Calculated properties

Task: estimate the RPBE result for N diffusion along the Σ5 (210)[001] symmetric tilt grain boundary in fcc Ag (remark: the same calculation in r2SCAN missed its lab check).
Answer: segregation energy referenced to the solute's lowest-energy site in bulk Ag (negative values favor segregation) -0.29 eV